formula, symmetry, case, theory, remark, result
TiNb2MoN4, P-6m2, "(11-20) surface plane, film thickness 7.3 Å", PBEsol, -, WF 3.45 eV
Cd2PI, P3m1, "(11-20) surface, 8.7 Å film", PBEsol, -, computed E_g 1.36 eV
Pt4Tl2Bi3I3, Cm, "sheet, 1 layer", LDA, doubtful, IP 4.96 eV
In2Ga2As3Sb, Pm, "neutral Ga-on-As antisite (site 3 of 3), 32-atom cell, from the pure elements", PET-OMat-S (machine-learned potential), -, E_f 1.33 eV
Al2PAs, R3m, "Zn substituting for Al (next to 1 As and 3 P), under +4.5% of biaxial strain in the (0001) plane ({111} on the underlying cubic axes), 1 in 14", BLYP, doubtful: it includes the strain energy of another functional's geometry, ΔE_sub 1.70 eV
Cd3ZnTe2Se2, Cmm2, -, PET-OMAD-S (machine-learned potential), -, G_Hill 16.22 GPa; E_VRH 43.68 GPa; maximum zone-centre phonon frequency ω_max of the modelled cell 186.4 1/cm; mixing energy relative to Cd3ZnTe4 and Cd3ZnSe4 in the P-43m structure 15.82 meV atom⁻¹; Poisson's ratio ν_H in the Hill approximation 0.346; polycrystalline longitudinal sound velocity 3.466 km/s
WN, P63mc, "(10-10) surface plane, film thickness 5.0 Å", PET-OMat-S (machine-learned potential), "doubtful: the cells may differ in a second way, such as a distortion that only some of them made, so their differences needn't come from the stated change", surface energy γ 0.87 J m-2
Sn2GeSi, R3m, "(11-20) surface plane, 8.6 Å thick hydrogen-passivated film", HSE06, -, computed E_g 1.66 eV
MoGeSi, I4mm, "(110) surface plane, film thickness 11.6 Å", WC, -, WF 4.28 eV
Mo4SeS3Te4, -, 2D sheet, PBE, -, directional harmonic mean hole mass ⟨1/m_h*⟩⁻¹ 5.290 m_e
Cs2SiF6, Fm-3m, "(110) surface plane, film thickness 6.3 Å", PBE, -, computed E_g 6.97 eV
NaCuO2, C2/m, "(010) surface plane, film thickness 5.5 Å", r2SCAN, -, IP 5.45 eV